Simulation summary

Experimentally, SiO2 (phase not stated) has a mean surface energy of 0.307 J/m² (silica). At the r²SCAN level, a (110)-oriented surface of SiO2 in No. 20 (13.0 Å film) shows an E_surf of 1.97 J/m².